HfO2 (amorphous, 6.7 surface OH per nm²), C atom (in C2F3O2; bonded to 2 O and C) of reacted CF3COOH (split into C2F3O2 (on Hf) and H (on O)), adsorbed at a surface density of 0.84 × 10¹⁴ per cm²
functional: r2SCAN ΔSCF on r2SCAN+rVV10 geometries
remark: its lab check passed, but had no case like this; one small patch, and a learned potential made the glass; other products may be lower; less sure, as electrons probably drifted into a level that the hole pulls down
C 1s core-electron binding energy (CEBE) from the adsorbate-free substrate's vacuum level on a scale anchored to one measured line: 293.59 eV

hydroxylated alpha-phase Al2O3 (0001) with 15.3 × 10¹⁴ bridging OH groups per cm², C atom (in C2H6Al; bonded to 3 H and Al; C-Al 2.02 Å) of the adsorbed product of the step O-SiMe3* + Al2Me6 → O-Al2Me5* + SiMe4 (earlier: SiMe3(NMe2) binds at O-H and loses NMe2 as HNMe2), adsorbed at a surface density of 0.73 × 10¹⁴ per cm²
functional: PBEsol ΔSCF on r2SCAN+rVV10 geometries
remark: its lab check passed, but had no case like this; the product may have lower forms
C 1s core-electron binding energy (CEBE) from the adsorbate-free substrate's vacuum level on a scale anchored to one measured line: 288.10 eV

α-cristobalite SiO2(101) with 4.9 single silanols per nm², C atom (in C6H19HfInN3O2; bonded to 3 H and N; 1.3 Å above the adsorbate-free surface's top heavy atom) of the adsorbed product of the step In-O-H* + Hf(NMe2)4 → In-O-Hf(NMe2)3* + HNMe2 (earlier: InMe3 binds at O-H and loses Me as CH4, then H2O replaces the grafted group's Me with OH, releasing CH4 (twice)), coverage 0.61 per nm²
functional: HSE06 ΔSCF on r2SCAN+rVV10 geometries
remark: its lab check passed, but had no case like this; the product may have lower forms
C 1s core-electron binding energy (CEBE) from the adsorbate-free substrate's vacuum level on a scale anchored to one measured line: 290.92 eV

Cl-terminated Si(100)-(2×1) (one Cl per dimer atom), C atom (in C2H5; bonded to 2 H and C, and to Si of the surface) of reacted GaEt3 (split into C4H10ClGa (with Cl from the slab, with no bond to the surface) and C2H5 (on Si)), adsorbed at a surface density of 0.85 × 10¹⁴ per cm²
functional: r2SCAN ΔSCF on r2SCAN+rVV10 geometries
remark: its lab check passed, but had no case like this; other products may be lower
C 1s core-electron binding energy (CEBE) from the adsorbate-free substrate's vacuum level on a scale anchored to one measured line: 289.18 eV